Calculated properties

Formula	Space group	Case	Functional	Mean distance from K to its 6 nearest neighbours [Å]	Mean distance from Rb to its 6 nearest neighbours [Å]
RbKO2	C2/m, no. 12	(2,2) superlattice	DFT (r2SCAN)	2.715	2.822